Computed values

ordered KNa0.5Li0.5Te0.75Se0.25 (Fmm2) by PET-OMat-S (machine-learned potential) → transverse acoustic velocity v_T in polycrystalline form 1.863 km s⁻¹, θ_D from elastic constants 194.3 K
ScBiSe3 (P21/m) by DFT (r2SCAN) → transverse acoustic velocity v_T in polycrystalline form 1.621 km s⁻¹, θ_D from elastic constants 176.6 K
SnSi2Ge2O9 (C2) by hybrid DFT (HSE06) → transverse acoustic velocity v_T in polycrystalline form 3.317 km s⁻¹, θ_D from elastic constants 481.1 K
Ca2CoPt3 intermetallic (R-3m) by hybrid DFT (HSE06) (remark: not the ground state) → transverse acoustic velocity v_T in polycrystalline form 2.215 km s⁻¹, θ_D from elastic constants 279.6 K
calcium tin selenide Ca3SnSe4 (Pm-3m) by BEEF-vdW → transverse acoustic velocity v_T in polycrystalline form 2.607 km s⁻¹, θ_D from elastic constants 284.3 K
ordered AlTa0.5Nb0.5O4 (Immm) by DFT-PBEsol → transverse acoustic velocity v_T in polycrystalline form 4.455 km s⁻¹, θ_D from elastic constants 677.9 K
RbAu2PS4 (I222) by DFT-PBEsol → transverse acoustic velocity v_T in polycrystalline form 1.162 km s⁻¹, θ_D from elastic constants 132.3 K
ordered Sn3.5Ge3Si0.5Pb (Pm) by SevenNet-l3i5 (machine-learned potential) → transverse acoustic velocity v_T in polycrystalline form 1.457 km s⁻¹, θ_D from elastic constants 156.2 K